Calculated properties

When tellurium on the oxygen site in bixbyite In2O3 (charge +1, spin 1/2, about C1 symmetry, nucleus: Te with 1 O at 2.25 Å and 4 In at 2.55 to 3.06 Å, part of the defect and with the most spin) is calculated with PBEsol on HSE06 geometries (remark: this charge is never the stable one; the isotropic part lacks core polarization; in a test radical the isotropic part was over 25% off the all-electron value), the isotropic ¹²⁵Te hyperfine coupling a is -1347 MHz and the axial ¹²⁵Te hyperfine coupling b (A∥ = a + 2b) is -325 MHz.
When the complex formed by oxygen on the phosphorus site and tellurium on the phosphorus site in GaP (charge +1, spin 1/2, about C1 symmetry, nucleus: Te with 4 Ga at 2.63 to 2.67 Å, part of the defect, 4.43 Å from the atom with the most spin) is calculated with PBEsol on HSE06 geometries (remark: this charge is never the stable one; the isotropic part lacks core polarization; in a test radical the isotropic part was over 25% off the all-electron value), the isotropic ¹²⁵Te hyperfine coupling a is 3.71 MHz and the axial ¹²⁵Te hyperfine coupling b (A∥ = a + 2b) is -9.99 MHz.